- PbZnBa2 in Fm-3m: hybrid DFT (HSE06) vL (polycrystal) 2.800 km s⁻¹, polycrystalline transverse sound velocity 1.697 km s⁻¹, elastic Debye temperature θD 166.4 K
- YTiRu2 in P4/mmm: r2SCAN+D3(BJ) basal-plane resistivity scaling figure of merit (ρ0λ) 10.82 10⁻¹⁶ Ω m², out-of-plane (c-axis) ρλ product 12.10 10⁻¹⁶ Ω m²